ScPd2AuZn2 (P-3m1) by r2SCAN meta-GGA → average Bader volume per Sc atom 9.9 Å³, average Bader volume per Pd atom 19.1 Å³, average Bader volume per Au atom 21.2 Å³, average Bader volume per Zn atom 12.5 Å³
Cr3H9S2O15 (P1) by r²SCAN+U+rVV10 → average Bader volume per Cr atom 7.7 Å³, average Bader volume per H atom 1.7 Å³, average Bader volume per S atom 3.5 Å³, average Bader volume per O atom 13.9 Å³
LaRhAl<sub>3</sub> intermetallic (#107) by r2SCAN meta-GGA → average Bader volume per La atom 22.4 Å³, average Bader volume per Rh atom 32.9 Å³, average Bader volume per Al atom 15.2 Å³
ordered Ba<sub>2.5</sub>Sr<sub>0.5</sub>In<sub>2</sub> (#123) by r2SCAN meta-GGA → average Bader volume per Ba atom 34.2 Å³, average Bader volume per Sr atom 66.5 Å³, average Bader volume per In atom 48.8 Å³
Mg4ZrAg (P4/mmm) by r2SCAN meta-GGA → average Bader volume per Mg atom 11.3 Å³, average Bader volume per Zr atom 41.4 Å³, average Bader volume per Ag atom 37.5 Å³
LiSrGdS3 (C2/m) by r2SCAN meta-GGA → average Bader volume per Li atom 3.9 Å³, average Bader volume per Sr atom 18.9 Å³, average Bader volume per Gd atom 16.4 Å³, average Bader volume per S atom 32.9 Å³
Cs4CeF7 (C2/m) by r²SCAN+U → average Bader volume per Cs atom 36.7 Å³, average Bader volume per Ce atom 18.3 Å³, average Bader volume per F atom 18.7 Å³
copper chromium oxide Cu<sub>6</sub>CrO<sub>8</sub> (#200) by r²SCAN+U → average Bader volume per Cu atom 10.1 Å³, average Bader volume per Cr atom 7.4 Å³, average Bader volume per O atom 11.1 Å³
Na2BaMg(PO4)2 (P-3) by r2SCAN meta-GGA → average Bader volume per Na atom 8.2 Å³, average Bader volume per Ba atom 22.4 Å³, average Bader volume per Mg atom 4.6 Å³, average Bader volume per P atom 2.8 Å³, average Bader volume per O atom 15.1 Å³
calcium manganese nickel arsenide Ca<sub>2</sub>MnNi<sub>4</sub>As<sub>3</sub> (#115) by r2SCAN meta-GGA → average Bader volume per Ca atom 12.8 Å³, average Bader volume per Mn atom 13.6 Å³, average Bader volume per Ni atom 14.5 Å³, average Bader volume per As atom 20.7 Å³
lithium copper neptunium telluride Li<sub>2</sub>Cu<sub>2</sub>NpTe<sub>4</sub> (#12) by r²SCAN+rVV10 → average Bader volume per Li atom 4.3 Å³, average Bader volume per Cu atom 15.2 Å³, average Bader volume per Np atom 22.0 Å³, average Bader volume per Te atom 41.8 Å³
Ce<sub>2</sub>HSe<sub>2</sub>F (#187) by r2SCAN meta-GGA → average Bader volume per Ce atom 19.4 Å³, average Bader volume per H atom 8.6 Å³, average Bader volume per Se atom 30.3 Å³, average Bader volume per F atom 11.5 Å³
hollandite KIr<sub>4</sub>O<sub>8</sub> (#12) by r2SCAN meta-GGA → average Bader volume per K atom 20.2 Å³, average Bader volume per Ir atom 13.1 Å³, average Bader volume per O atom 11.2 Å³
potassium uranium plutonium oxide K<sub>4</sub>U<sub>3</sub>PuO<sub>12</sub> (#12) by r²SCAN+U → average Bader volume per K atom 18.5 Å³, average Bader volume per U atom 14.9 Å³, average Bader volume per Pu atom 16.2 Å³, average Bader volume per O atom 15.5 Å³
AlSbSe<sub>4</sub> (#12) by r²SCAN+rVV10 → average Bader volume per Al atom 5.5 Å³, average Bader volume per Sb atom 17.6 Å³, average Bader volume per Se atom 31.0 Å³
kremersite ((NH<sub>4</sub>)<sub>2</sub>FeCl<sub>5</sub>·H<sub>2</sub>O) by r²SCAN+U+rVV10 → average Bader volume per N atom 14.5 Å³, average Bader volume per H atom 2.7 Å³, average Bader volume per Fe atom 8.9 Å³, average Bader volume per O atom 16.7 Å³, average Bader volume per Cl atom 29.1 Å³
Y<sub>2</sub>Zn<sub>5</sub>Ga<sub>3</sub> intermetallic (#115) by r2SCAN meta-GGA → average Bader volume per Y atom 16.7 Å³, average Bader volume per Zn atom 17.4 Å³, average Bader volume per Ga atom 19.6 Å³
TaFe<sub>2</sub>Rh intermetallic (#123) by r2SCAN meta-GGA → average Bader volume per Ta atom 13.2 Å³, average Bader volume per Fe atom 12.0 Å³, average Bader volume per Rh atom 17.1 Å³
C15 LaPt2 (Fd-3m) by r2SCAN meta-GGA → average Bader volume per La atom 19.6 Å³, average Bader volume per Pt atom 20.1 Å³
copper cadmium palladium oxide CuCdPdO<sub>4</sub> (#74) by r²SCAN+U → average Bader volume per Cu atom 9.8 Å³, average Bader volume per Cd atom 16.5 Å³, average Bader volume per Pd atom 11.0 Å³, average Bader volume per O atom 11.8 Å³
Ba2MnN3 (Cmce) by r2SCAN meta-GGA → average Bader volume per Ba atom 24.7 Å³, average Bader volume per Mn atom 8.4 Å³, average Bader volume per N atom 16.4 Å³
potassium uranium plutonium bromide KUPuBr<sub>6</sub> (#163) by r²SCAN+U → average Bader volume per K atom 23.4 Å³, average Bader volume per U atom 23.3 Å³, average Bader volume per Pu atom 25.1 Å³, average Bader volume per Br atom 45.1 Å³
Pb3TeO4I2 (Amm2) by r2SCAN meta-GGA → average Bader volume per Pb atom 23.1 Å³, average Bader volume per Te atom 18.8 Å³, average Bader volume per I atom 41.8 Å³, average Bader volume per O atom 14.0 Å³
strontium platinum silicide SrPt<sub>5</sub>Si<sub>3</sub> (#63) by r2SCAN meta-GGA → average Bader volume per Sr atom 18.4 Å³, average Bader volume per Pt atom 21.2 Å³, average Bader volume per Si atom 10.8 Å³